| Crystal | Space group | Functional | V_zz(Gd) [×10²¹ V/m²] | (V_xx − V_yy)/V_zz at the Gd site | Magnitude of e²qQ/h at the Gd site [MHz] | Highest Gd NQR frequency [MHz] | V_zz(Co) [×10²¹ V/m²] | (V_xx − V_yy)/V_zz at the Co site |
|---|---|---|---|---|---|---|---|---|
| GdCo2B2C | I4/mmm | r²SCAN | 13.9 | 0.00 | 427 | 214 | 5.05 | 0.05 |